Simulation summary

[LDA] trigonal CaSn2 (P-3m1): second-order elastic constant C44 = 28.70 GPa, isotropic Poisson ratio (VRH) = 0.314, longitudinal sound speed in the polycrystalline material = 3.550 km/s, speed of sound (shear waves, polycrystal) = 1.848 km/s, θ_D^el = 201.8 K
[r2SCAN] hexagonal GdCuO2 (P63/mmc): theoretical electronic band gap = 2.7 eV
[PET-OMat-S (machine-learned potential)] tetragonal Fe4Al3 (I4/mmm): isotropic shear modulus μ (Hill approximation) = 63.33 GPa, modulus of elasticity (Hill average) = 161.2 GPa, second-order elastic constant C11 = 152.2 GPa, second-order elastic constant C12 = 93.12 GPa, second-order elastic constant C13 = 104.2 GPa, second-order elastic constant C33 = 160.0 GPa
[PBEsol] tetragonal La4Sc (I4/m): bulk elastic modulus = 31 GPa
[PET-MAD-S 1.6 (machine-learned potential)] rhombohedral ZnHfO3 (R-3): isotropic shear modulus μ (Hill approximation) = 41.07 GPa, modulus of elasticity (Hill average) = 114.2 GPa, second-order elastic constant C11 = 304.9 GPa, second-order elastic constant C12 = 166.4 GPa, second-order elastic constant C13 = 103.6 GPa, second-order elastic constant C33 = 239.3 GPa
[RS-DDH] orthorhombic InAlSb2 (Pmn21): theoretical electronic band gap = 1.0 eV
[PBEsol] monoclinic CsAuAlF6 (C2): near-Fermi-level density of states (DOS, window half-width ≈ 0.2 eV) = 0.608 states/eV per atom
[PBEsol] triclinic Cu2InAlS2Se2 (P1): enthalpy of formation = -0.6 eV atom⁻¹
[PBEsol] YCuAl (C2/m), on the lattice of YCuZn: λ_e-ph = 0.459, electron mean free path at room temperature = 4.530 nm
[PET-OMAD-S (machine-learned potential)] tetragonal SnSi5 (I-4m2): second-order elastic constant C44 = 45.67 GPa, isotropic Poisson ratio (VRH) = 0.288, empirical Vickers hardness estimate = 5.710 GPa, longitudinal sound speed in the polycrystalline material = 6.253 km/s, speed of sound (shear waves, polycrystal) = 3.414 km/s, θ_D^el = 403.9 K
[GFN1-xTB (tight binding)] rhombohedral B4PAs2Sb (R3m), (11-20) plane strained biaxially by -0.5% (remark: without LO-TO splitting): highest optical phonon frequency at Γ = 781 cm-1
[MACE-MPA-0 (machine-learned potential)] tetragonal Ga2SbSe (P4/mmm): isotropic shear modulus μ (Hill approximation) = 26.31 GPa, modulus of elasticity (Hill average) = 65.91 GPa, second-order elastic constant C11 = 72.69 GPa, second-order elastic constant C12 = 44.18 GPa, second-order elastic constant C13 = 14.98 GPa, second-order elastic constant C33 = 105.8 GPa